Simulation summary

ZnPtF6 (R-3), Zn vacancy by r²SCAN with HSE06 band edges (remark: further charges may be stable) → ε(-/2-) − E$_v$ 2.32 eV, E$_c$ − ε(-/2-) 2.04 eV
wurtzite AlSb, V$_{Sb}$ defect by r²SCAN+rVV10 with HSE06 band edges (remark: further charges may be stable) → ε(+/-) − E$_v$ 0.57 eV, E$_c$ − ε(+/-) 1.07 eV, ε(-/3-) − E$_v$ 1.00 eV, E$_c$ − ε(-/3-) 0.64 eV
4H-SiC (P6$_3$mc), C$_{Si}$–H$_{i}$ center by r²SCAN → ε(+/0) − E$_v$ 1.11 eV, ε(0/-) − E$_v$ 2.23 eV
monoclinic Ba$_2$CaAl$_2$P$_4$ (barium calcium aluminum phosphide) (C2/m), Al$_{Ca}$ defect by HSE06 → ε(+/0) − E$_v$ 1.00 eV, E$_c$ − ε(+/0) 0.02 eV
alpha-Sr$_3$(PO$_4$)$_2$ (R$\bar{3}$m), H$_{i}$ defect by HSE06 → ε(+/-) − E$_v$ 4.85 eV, E$_c$ − ε(+/-) 2.58 eV
tetragonal Ca$_4$AsPO (I4mm), Se$_{As}$ defect by HSE06 → ε(+/0) − E$_v$ 2.03 eV, E$_c$ − ε(+/0) 0.00 eV
monoclinic Zn$_2$TeS (Cm), Al$_{Zn}$ defect, 2a site at (0, 0, 0) by HSE06 → ε(+/0) − E$_v$ 2.08 eV, E$_c$ − ε(+/0) 0.02 eV
Cu2HgGeTe2Se2 (C2), N on Se's site by r²SCAN+rVV10 with HSE06 band edges → ε(0/-) − E$_v$ 0.06 eV, E$_c$ − ε(0/-) 0.36 eV